compound  case  theory  remark  core-level Ir 4f7/2 binding energy (from the Fermi level, calibrated to one measured line) [eV]  core-level Ir 4f7/2 binding-energy shift (relative to the substrate's own line) [eV]
clean Ir(111) surface  surface Ir atom (bonded to 9 Ir, and to C of the adsorbate; 0.1 Å above the adsorbate-free surface's top heavy atom) beside the adsorbed product of the step GaMe3 → GaMe2* + Me*, coverage 0.98 per nm²  PBEsol ΔSCF on r2SCAN+rVV10 geometries  its lab check passed, but had no case like this; the product may have lower forms  60.48  -0.32